Q: What does HISS give for Lu2ZnNi2 (space group Immm) ([100] axis strained by -4.5%, remaining dimensions unchanged)?
A: The electronic density of states near the Fermi level (within about 0.2 eV) is 0.447 states/eV per atom, the strain energy Es is 19.71 meV atom⁻¹ and the stress along the uniaxial loading direction (positive for tension) is -8.454 GPa.

Task: estimate the MS-PBEl result for MnFePtNi (space group Imm2).
Answer: net spin moment 0.00 μ_B/atom

Q: What does PET-OMat-S (machine-learned potential) give for hcp Cu (space group P6_3/mmc) (remark: without LO-TO splitting)?
A: The highest phonon wavenumber at q = 0 (without LO–TO splitting) is 245 cm⁻¹.

Q: What does OFR2 give for PdSi2 (space group C2/m)?
A: The heat of formation is -0.16 eV atom⁻¹.

Q: What does TM give for Mg4Zn2STe5 (space group P3m1) (lattice parameters set to Mg4Sn2STe5 values)?
A: The electronic density of states near the Fermi level (within about 0.4 eV) is 0.177 states/eV per atom.

Task: estimate the GGA-PBEsol result for Ti5Ga (space group Cmmm).
Answer: bulk elastic modulus 122 GPa

Task: estimate the DD-RSH-CAM result for CClSb (space group I4mm).
Answer: calculated electronic band gap 4.58 eV

Q: What does r2SCAN meta-GGA give for Mo2SnS6 (space group P-3m1)?
A: The electronic density of states near the Fermi level (within about 0.2 eV) is 0.273 states/eV per atom.

Q: What does r2SCAN meta-GGA give for Ti6CO2 (space group P-31m)?
A: The heat of formation is -1.56 eV atom⁻¹.

Q: What does HSE06 hybrid DFT give for CsAsH (space group C2/m)?
A: The calculated electronic band gap is 1.23 eV.

Task: estimate the DFT-LDA result for Al2Co5Ni (space group I4/mmm) (on the lattice of Fe2Co5Ni).
Answer: electronic density of states near the Fermi level (within about 0.2 eV) 1.486 states/eV per atom, spin polarization P close to the Fermi level -24.04 % and highest spin magnetic moment among all atomic sites 0.528 μ_B

Task: estimate the GGA-PBEsol result for Sr2CdAsSb (space group Cmc21).
Answer: calculated lowest direct band-gap energy E_dir 0.357 eV

Task: estimate the GGA-PBEsol result for Zr2Ti4GeAs2 (space group Amm2) (+1% biaxial strain parallel to (001)).
Answer: strain energy Es 1.615 meV atom⁻¹ and mean in-plane stress σ∥ (positive = tensile) 2.068 GPa

Q: What does rev-vdW-DF2 give for NbS (space group P-6m2)?
A: The electronic density of states near the Fermi level (within about 0.2 eV) is 0.629 states/eV per atom and the Fermi-surface average of vF is 5.545 10⁵ m/s.

Task: estimate the GGA-PBEsol result for V2CoNi3 (space group P4/mmm).
Answer: atomic volume 11.1 A^3/atom

Q: What does GGA-PBEsol give for InCuO (space group Cmme) (pressure: 5 GPa)?
A: The distance from O to its farthest first-shell neighbor is 1.836 Å and the volume strain εV is -13.38 %.